- Ba4Au (I41/amd): DFT (r2SCAN) Ba quadrupolar asymmetry parameter ηQ 0.21, principal component of the electric field gradient at the gold site -33.8 ×10²¹ V/m², Au quadrupolar asymmetry parameter ηQ 0.00
- ScRu2IrC (P4/mmm): DFT (r2SCAN) Ru quadrupolar asymmetry parameter ηQ 0.32
- MnOs2O8 (P-1): r2SCAN+rVV10 Mn quadrupolar asymmetry parameter ηQ 0.37, principal component of the electric field gradient at the osmium site -15.1 ×10²¹ V/m², Os quadrupolar asymmetry parameter ηQ 0.34
- Ca2Ir5InSi2 (P4/mbm): DFT (r2SCAN) Si quadrupolar asymmetry parameter ηQ 0.85
- Au2Cu3La2 (C2/m, monoclinic): DFT (r2SCAN) La quadrupolar asymmetry parameter ηQ 0.02, principal component of the electric field gradient at the gold site 25.4 ×10²¹ V/m², Au quadrupolar asymmetry parameter ηQ 0.64
- Au8Pd2Mg (Immm, orthorhombic): DFT (r2SCAN) Pd quadrupolar asymmetry parameter ηQ 0.05
- CdIrLa (Cmcm, orthorhombic): DFT (r2SCAN) La quadrupolar asymmetry parameter ηQ 0.52, principal component of the electric field gradient at the iridium site 24.2 ×10²¹ V/m², Ir quadrupolar asymmetry parameter ηQ 0.80
- AuSrBaGeSi2 (Fmmm, orthorhombic): DFT (r2SCAN) Ge quadrupolar asymmetry parameter ηQ 0.24
- Ir3Rh4Mn2 (C2/m, monoclinic): DFT (r2SCAN) Mn quadrupolar asymmetry parameter ηQ 0.11
- IrRhSr2Ge2 (Ibam, orthorhombic): r2SCAN+rVV10 Rh quadrupolar asymmetry parameter ηQ 0.76
- Pt2FeCa2 (Immm, orthorhombic): DFT (r2SCAN) Fe quadrupolar asymmetry parameter ηQ 0.16
- La3Mg3IrPd2 (P-62m): DFT (r2SCAN) La quadrupolar asymmetry parameter ηQ 0.01